Calculated properties

At the r2SCAN molecular dynamics level, the recoil ejection of TiF2 from the surface of bare TiN(100) modified by 3:1 F-for-N replacement (1.4/nm²) (one trajectory at a recoil energy of 9.158 eV, collective outward-normal kick to TiF2 including bridging ligands, 4 Ti-N and 4 F-Ti surface bonds, Ti 1.79 Å below the highest atom, 0.71 nm² cell, 0 K) shows a kinetic energy of the TiF2 centre-of-mass motion normal to the surface after 13.09 fs of 7.99 eV, a kinetic energy of the TiF2 centre-of-mass motion normal to the surface after 23.87 fs of 6.32 eV, a kinetic energy of the TiF2 centre-of-mass motion normal to the surface after 40.28 fs of 3.94 eV, a kinetic energy of the TiF2 centre-of-mass motion normal to the surface after 59.06 fs of 2.52 eV, a kinetic energy of the TiF2 centre-of-mass motion normal to the surface after 81.52 fs of 1.79 eV and a kinetic energy of the TiF2 centre-of-mass motion normal to the surface after 106.78 fs of 1.29 eV.